DFT results

crystal, symmetry, case, method, magnetic moment per atom [Bohr magnetons per atom]
tetragonal CoO6TeV, "P4_2nm, No. 102", -, PBE+U, 0.44
Fe2PtNi5, P4/mmm, +1% uniaxial strain along [001], DFT (PBEsol), 1.17
rhombohedral nickel(III) fluoride, "R-3c, No. 167", -, DFT (PBE), 0.25
tetragonal FeO12Pb4RuTa2, "I4/mmm, No. 139", -, hybrid DFT (HSE06), 0.30